Formula, Case, Theory, Remark, E_f(0) vs. as-built neutral site [eV]
intact Si-Si bond near the interface of SiO2 atop strain-relaxed Si0.25Ge0.75(001), "0.7 Å into the Si0.25Ge0.75 from interface 2, at a site bonded to 2 Ge + 1 O + 1 Si, Fermi level at the VBM of Si0.25Ge0.75", hybrid DFT (HSE06), one site in one model; not checked against measurements, 0.00
a regular Hf atom (as a self-trapping site) near the interface of HfO2/nitrided SiO2 on Si(001), "3.3 Å into the amorphous HfO2 from interface 3, the second interface of SiO2 with HfO2, at a site bonded to 5 O, Fermi level at the VBM of Si", hybrid DFT (HSE06), one site in one model; not checked against measurements, 0.00